Calculated properties

When a (1 0 0)-oriented orthorhombic Sc2Pt5Zn surface (space group #55) (8.3 Å film) is calculated with HSEsol, the density of states within about 0.2 eV of the Fermi level is 0.272 states/eV per atom.

When a neutral Cs vacancy in CsGaBiH (space group P3m1) (36-atom cell, from the pure elements) is calculated with r2SCAN+D4 (remark: doubtful), the formation energy is 2.3 eV.